DFT results

formula  symmetry  case  theory  remark  specific surface energy [J/m^2]
ZrIrSb  F-43m  (111) surface  r2SCAN meta-GGA  may be polar  1.79
orthorhombic Nb-Ni-Al compound NbNiAl(121) surface  Imma, #74  -  r2SCAN meta-GGA  -  2.34
orthorhombic scandium titanium oxide (Sc₂TiO₅)  Cmc2₁, #36  (110) facet  r2SCAN meta-GGA  -  0.91
monoclinic SeI₃(001) surface  C2/m, #12  -  r2SCAN+rVV10  -  0.12